| Formula | Space group | Theory | Birefringence in HSE06 | Refractive index in HSE06 |
|---|---|---|---|---|
| trigonal Hf₅K₄O₁₂ | P3̄m1, trigonal | HSE06, on the structure from r2SCAN, of the electrons alone, at long wavelengths | 0.013 | 1.868 |
| orthorhombic Ti₂CaO₅ | Pmmn, orthorhombic | HSE06, on the structure from r2SCAN+rVV10, of the electrons alone, at long wavelengths | 0.043 | 1.944 |